AlNi8Sc3 (R3m) | r2SCAN | elastic stiffness constant C11: 256 GPa | elastic stiffness constant C12: 124 GPa | elastic stiffness constant C13: 106 GPa | elastic stiffness constant C33: 275 GPa | elastic stiffness constant C44: 56.2 GPa | elastic stiffness constant C14: -14.1 GPa
gadolinium scandate (GdScO3) (R-3) | r2SCAN | hole effective mass mh* in the (001) plane: 2.9 m_0 | hole mass parallel to the c-axis: 3.4 m_0
As3Cr2 (C2/m) | r2SCAN | D(EF): 0.23 per eV per atom
Co8Ga3GeTi4 (R-3m) | r2SCAN | E_f: -0.50 eV per atom
Fe4Co (R-3m) | r2SCAN (remark: metallic, and in good metals electrons carry most of the heat) | ratio of bulk modulus to shear modulus: 1.98 | longitudinal acoustic velocity: 6.26 km s⁻¹ | shear-wave speed cs: 3.44 km s⁻¹ | Debye velocity: 3.84 km s⁻¹ | Debye temperature θD: 505 K | κL,min: 1.4 W/mK
Al4Ir3La2Ni (P-4m2) | r2SCAN | real relative permittivity (n² − k²) at 633 nm: 0.97 | dielectric loss factor ε″ at 633 nm wavelength: 18
BiFrNa2 (Pmmn) | r²SCAN+rVV10 | convex hull distance ΔE_hull: 0.0 meV/atom | ρ_calc: 4.86 g cm⁻³ | formation energy with SOC: -0.485 eV per atom
AlLa4Pd3 (Pmm2) | r2SCAN | volume-normalized absorption cross section of a small nanosphere in water (400–700 nm): 22 μm²/μm³ | volume-normalized absorption cross section of a small nanosphere in water (700–1350 nm): 6.1 μm²/μm³
La3MgRh8 (R3m) | r2SCAN | average partial charge on lanthanum by Bader partitioning: 1.39 e | average partial charge on magnesium by Bader partitioning: 1.58 e | average partial charge on rhodium by Bader partitioning: -0.72 e
WCoRuIr (Pmmm) | r2SCAN | 5d orbital population per W atom (occupied states): 4.8 | mean energy of the filled tungsten 5d states measured from the Fermi level: -3.78 eV | 3d orbital population per Co atom (occupied states): 7.8 | mean energy of the filled cobalt 3d states measured from the Fermi level: -2.09 eV | 4d orbital population per Ru atom (occupied states): 7.3 | mean energy of the filled ruthenium 4d states measured from the Fermi level: -3.22 eV
Co2Fe2Pt3 (Cmmm) | r2SCAN | volume-normalized absorption cross section of a small nanosphere in water (400–700 nm): 11 μm²/μm³ | volume-normalized absorption cross section of a small nanosphere in water (700–1350 nm): 3.8 μm²/μm³
NiPbY (Pnma) | r2SCAN | yttrium 4d density of states at the Fermi energy per eV per yttrium atom: 0.52 | nickel 3d density of states at the Fermi energy per eV per nickel atom: 0.49 | lead 6s density of states at the Fermi energy per eV per lead atom: 0.018 | lead 6p density of states at the Fermi energy per eV per lead atom: 0.36
AgPd6Ta (P4/mmm) | r2SCAN | bare conduction-electron plasma energy Ep: 4.65 eV | smallest principal Drude plasma energy ħω_p: 3.56 eV | lowest bulk plasmon energy: 21.69 eV | αs (opaque sample): 40 % | visible light transmittance of a 10 nm film: 11 % | hyperbolic bandwidth: 0.00 eV
F6NiSr2 (P4_2/mnm) | r²SCAN+U | 300 K effective density of valence-band states NV: 1.8e+21 cm^-3 | spacing between the uppermost valence band and the next one of like spin: 0.00 eV | energy distance to the opposite-spin VBM: 0.26 eV
C24H36N2O4S2 (P-1) | r²SCAN+rVV10 | convex hull distance ΔE_hull: 152 meV/atom | atomisation energy per atom: 4.55 eV per atom | ρ_calc: 1.35 g cm⁻³
Ni5CoTe12 (C2/m) | r²SCAN+rVV10 | nickel 3d density of states at the Fermi energy per eV per nickel atom: 0.46 | cobalt 3d density of states at the Fermi energy per eV per cobalt atom: 0.40 | tellurium 5s density of states at the Fermi energy per eV per tellurium atom: 0.016 | tellurium 5p density of states at the Fermi energy per eV per tellurium atom: 0.47